formula  symmetry  method  result
tetragonal RbK2Cu2Cl7  I4/mmm, No. 139  r²SCAN+U+rVV10  volume 24.2 A^3/atom
hexagonal CsTiAt3  P6_3/mmc, No. 194  r²SCAN+rVV10  net spin moment 0.00 Bohr magnetons per atom
cubic Na3SbSe3  P2_13, No. 198  r²SCAN+rVV10  electron effective mass m* 1.60 m0
monoclinic ScHf2NbC4  P2/m, No. 10  DFT (r2SCAN)  NN Nb–C separation 2.25 Å; NN Hf–C separation 2.28 Å; NN Sc–C separation 2.30 Å